Calculated properties

PET-MAD-S 1.6 (machine-learned potential) predicts that YSc₃AlN₅ (space group No. 44) (remark: doubtful: the cell and its end members may not have kept one structure) has an energy of mixing ΔE_mix (reference states: YSc₄N₅ and YAl₄N₅, both in space group Immm) of 52.66 meV atom⁻¹.